First-principles data

* Sb2Te3, substitutional chlorine on the tellurium site (3-fold site) in a sheet, 1/36 substitution: DFT-PBEsol (remark: doubtful) E_vac − EF 4.23 eV
* AgBaSn (P4/nmm), (100)-oriented surface, 12.2 Å thin film: DFT-HSE06 E_vac − EF 3.05 eV